Simulation summary

Calculations on the gas-phase dissociation BH2(CF3)⁻ → BH(CF3)⁻ + H with ωB97M-V//ωB97X-D3(BJ) (remark: not checked against measurements; a ground state's spin is unsure) yield a ΔE of dissociation at 0 K of 4.35 eV.